First-principles data

LAK on r²SCAN geometries run on amorphous InGaZnO4 (cooled at 3 K/ps), O atom (bonded to 1 In, 2 Ga and 1 Zn; 3.60 Å from the defect) at interstitial H (charge -1; as H on metal; nearest metals Zn at 1.7 Å, In at 2.0 Å, Ga at 2.4 Å, Zn at 3.0 Å and Ga at 3.1 Å) (remark: such values missed their lab check; a learned potential made the glass; usually not the lowest form at this charge) finished: ¹⁷O C_Q = 4.15 MHz